DFT results

amorphous In-Ga-Zn oxide (In:Ga:Zn = 2:2:1), O atom (bonded to 3 In and 1 Zn; 3.68 Å from the defect) at interstitial H (charge -1; as H on metal; nearest metals Ga at 1.7 Å, Zn at 1.7 Å, In at 3.0 Å, Ga at 3.0 Å and In at 3.2 Å)
functional: r²SCAN
remark: such values missed their lab check; a learned potential made the glass; usually not the lowest form at this charge; includes a lasting rearrangement of the glass
¹⁷O quadrupole coupling C_Q (eQV_zz/h): -2.01 MHz
ηQ: 0.86

amorphous InGaZnO4 of low density (5.24 g/cm³), O atom (bonded to 1 In and 2 Ga at 1.86 to 2.17 Å), defect-free, quenched sample 8
functional: HSE06 on r²SCAN geometries
remark: such values missed their lab check; a learned potential made the glass
¹⁷O quadrupole coupling C_Q (eQV_zz/h): 5.70 MHz

a-InGaO (In:Ga = 1:1), O atom (bonded to 3 In and 1 Ga; 3.10 Å from the defect) at an O vacancy holding one H (charge +1; as H on metal; the missing O was bonded to 2 In and 2 Ga; nearest metals In at 2.2 Å, Ga at 2.4 Å, Ga at 2.4 Å, In at 2.8 Å and Ga at 3.4 Å)
functional: HSE06 on r²SCAN geometries
remark: such values missed their lab check; a learned potential made the glass
¹⁷O quadrupole coupling C_Q (eQV_zz/h): -3.11 MHz

a-InGaZnO (In:Ga:Zn = 3:1:2), O atom (bonded to 1 Ga and 3 Zn at 1.95 to 2.07 Å), defect-free, quenched sample 7
functional: LAK on r²SCAN geometries
remark: such values missed their lab check; a learned potential made the glass
¹⁷O quadrupole coupling C_Q (eQV_zz/h): -3.14 MHz

amorphous In-Ga-Zn oxide (In:Ga:Zn = 2:1:1), O atom (bonded to 3 In and 1 Zn; 2.43 Å from the defect) at an O vacancy (charge +2; the missing O was bonded to 3 In and 1 Zn; nearest metals In at 2.2 Å, In at 2.6 Å, Zn at 2.7 Å, In at 2.7 Å and In at 3.3 Å)
functional: LAK on r²SCAN geometries
remark: such values missed their lab check; a learned potential made the glass; includes a lasting rearrangement of the glass
¹⁷O quadrupole coupling C_Q (eQV_zz/h): 2.65 MHz

a-InGaZnO (In:Ga:Zn = 5:1:3), O atom (bonded to 3 In and 1 Zn at 1.95 to 2.29 Å), defect-free, quenched sample 4
functional: HSE06 on r²SCAN geometries
remark: such values missed their lab check; a learned potential made the glass
¹⁷O quadrupole coupling C_Q (eQV_zz/h): 1.41 MHz

a-InGaZnO (In:Ga:Zn = 2:3:1), O atom (neighbours Ga at 1.94 Å (which has 6 O), Ga at 1.97 Å (5 O), In at 2.06 Å (5 O); 2.81 Å from the defect) at an O vacancy (charge 0; the missing O was bonded to 2 In and 1 Ga; nearest metals In at 2.2 Å, In at 2.3 Å, Ga at 2.9 Å, In at 3.0 Å and Zn at 3.4 Å)
functional: LAK on r²SCAN geometries
remark: such values missed their lab check; a learned potential made the glass; it may ionize in a larger cell
¹⁷O quadrupole coupling C_Q (eQV_zz/h): 4.05 MHz
ηQ: 0.29

a-InGaZnO (In:Ga:Zn = 5:1:6), O atom (bonded to 3 In and 1 Zn at 1.93 to 2.41 Å), defect-free, quenched sample 4
functional: HSE06 on r²SCAN geometries
remark: such values missed their lab check; a learned potential made the glass; the sign means little, as η is near 1
¹⁷O quadrupole coupling C_Q (eQV_zz/h): -2.37 MHz

a-InGaZnO (In:Ga:Zn = 2:1:3), O atom (bonded to 2 Ga and 1 Zn; 2.95 Å from the defect) at interstitial H (charge -1; as H on metal; nearest metals Ga at 1.6 Å, Ga at 2.0 Å, Zn at 2.6 Å, Zn at 3.1 Å and In at 3.3 Å)
functional: r²SCAN
remark: such values missed their lab check; a learned potential made the glass; usually not the lowest form at this charge
¹⁷O quadrupole coupling C_Q (eQV_zz/h): 4.28 MHz
ηQ: 0.64

a-InGaZnO (In:Ga:Zn = 1:2:1), O atom (bonded to 3 Ga; 3.96 Å from the defect) at interstitial H (charge -1; as H on metal; nearest metals In at 1.8 Å, In at 2.6 Å, In at 3.2 Å, In at 3.4 Å and Ga at 3.4 Å)
functional: r²SCAN
remark: such values missed their lab check; a learned potential made the glass; usually not the lowest form at this charge; the sign means little, as η is near 1
¹⁷O quadrupole coupling C_Q (eQV_zz/h): -4.94 MHz
ηQ: 0.94

a-InGaZnO (In:Ga:Zn = 3:1:1), O atom (bonded to 1 In and 2 Ga at 1.81 to 2.11 Å), defect-free, quenched sample 3
functional: HSE06 on r²SCAN geometries
remark: such values missed their lab check; a learned potential made the glass
¹⁷O quadrupole coupling C_Q (eQV_zz/h): 5.08 MHz

a-InGaZnO (In:Ga:Zn = 4:2:3), O atom (bonded to 2 In and 1 Ga; to 2 In, 1 Ga and 1 Zn without the defect; 3.98 Å from the defect) at interstitial H (charge +1; as a hydroxyl; nearest metals Zn at 2.5 Å, In at 2.6 Å, In at 2.9 Å, In at 3.1 Å and Ga at 3.2 Å)
functional: HSE06 on r²SCAN geometries
remark: such values missed their lab check; a learned potential made the glass
¹⁷O quadrupole coupling C_Q (eQV_zz/h): 5.17 MHz